DFT results

Ge2PtSe3S3 (Cm, no. 8) by rVV10 -> highest Gamma-point phonon wavenumber of the calculated cell 310.9 cm-1, ΔH_mix relative to Ge2PtS6 (C2/m) and Ge2PtSe6 (C2/m) 17.59 meV atom⁻¹
AlIn3N2PAs (P1, no. 1) by CHGNet 0.3.0 (machine-learned potential) -> highest Gamma-point phonon wavenumber of the calculated cell 453.3 cm-1, ΔH_mix relative to In4N2PAs (I-4) and Al4N2PAs (I-4) -26.82 meV atom⁻¹
ordered ZnS0.25Te0.75 (Pmm2, no. 25) by r2SCAN -> highest Gamma-point phonon wavenumber of the calculated cell 284.3 cm-1
tetragonal perovskite BaPbO3 by PBEsol -> highest Gamma-point phonon wavenumber of the calculated cell 597.6 cm-1
Te4AsP3I4 (P3m1) by HSE06+D3 -> highest Gamma-point phonon wavenumber of the calculated cell 308.6 cm-1, ΔH_mix relative to TeAsI (P3m1) and TePI (P3m1) -0.94 meV atom⁻¹
Ba2ZnO2Br2 (C2/m) by r2SCAN -> highest Gamma-point phonon wavenumber of the calculated cell 691.9 cm-1
Mg3Hf2ZrIr3In3 (Imm2) by HSE06 -> highest Gamma-point phonon wavenumber of the calculated cell 314.2 cm-1, ΔH_mix relative to MgZrIrIn (F-43m) and MgHfIrIn (F-43m) -0.400 meV atom⁻¹
ordered Sr0.5Ca0.5Cl2 (P4/mmm, no. 123) by PBEsol -> highest Gamma-point phonon wavenumber of the calculated cell 222.0 cm-1